Calculated properties

AsCaMg$_2$Sb in P3m1, no. 156, at 300 kelvin by r2SCAN+rVV10 → median free path (heat carriers) 37 nm, median speed (heat carriers) 2.5 km/s, median lifetime (heat carriers) 12 ps
As$_6$Ca$_8$Sr in R-3, no. 148, at 300 kelvin by r2SCAN+rVV10 → median free path (heat carriers) 24 nm, median speed (heat carriers) 2.9 km/s, median lifetime (heat carriers) 6.9 ps
NbO$_8$ScSi$_2$ in I-4m2, no. 119, at 300 kelvin by r²SCAN → median free path (heat carriers) 39 nm, median speed (heat carriers) 4.6 km/s, median lifetime (heat carriers) 7.6 ps
O$_6$RuSrV in P3, no. 143, at 600 kelvin by r²SCAN → median free path (heat carriers) 9.3 nm, median speed (heat carriers) 2.9 km/s, median lifetime (heat carriers) 3.2 ps
GeNaNbO$_5$ in P2$_1$/c, no. 14, at 600 kelvin by r²SCAN → median free path (heat carriers) 4.7 nm, median speed (heat carriers) 2.7 km/s, median lifetime (heat carriers) 1.6 ps
Ba$_2$La$_2$NiO$_{12}$Te$_2$ in R-3, no. 148, at 600 kelvin by r2SCAN+U → median free path (heat carriers) 19 nm, median speed (heat carriers) 2.7 km/s, median lifetime (heat carriers) 5.1 ps
B$_6$InMnO$_{18}$Sr$_6$ in P-1, no. 2, at 600 kelvin by r2SCAN+U → median free path (heat carriers) 14 nm, median speed (heat carriers) 3.1 km/s, median lifetime (heat carriers) 2.8 ps
D019 WIr3 in P63/mmc, at 300 K by r²SCAN → median free path (heat carriers) 38 nm, median speed (heat carriers) 1.6 km/s, median lifetime (heat carriers) 25 ps
Al$_4$MnSe$_8$Zn in P-4, no. 81, at 600 kelvin by r2SCAN+rVV10 → median free path (heat carriers) 49 nm, median speed (heat carriers) 2.3 km/s, median lifetime (heat carriers) 18 ps
AgLaSeSrTe$_2$ in Cmcm, no. 63, at 300 kelvin by r2SCAN+rVV10 → median free path (heat carriers) 19 nm, median speed (heat carriers) 1.6 km/s, median lifetime (heat carriers) 11 ps
hexagonal perovskite Ba$_5$Nb$_4$O$_{15}$, at 300 kelvin by r²SCAN → median free path (heat carriers) 22 nm, median speed (heat carriers) 2.6 km/s, median lifetime (heat carriers) 6.9 ps
Ca$_2$La$_3$O$_{14}$Sb$_3$ in R-3m, no. 166, at 300 kelvin by r²SCAN → median free path (heat carriers) 34 nm, median speed (heat carriers) 3.5 km/s, median lifetime (heat carriers) 6.1 ps